DFT results

Formula & Symmetry & Theory & Density [g/cm³] & Cohesive energy [eV/atom] & States at Fermi level [per eV per atom] \\
\hline
orthorhombic ZrMnB4 & Pbam & r²SCAN & 5.86 & 6.32 & 0.25 \\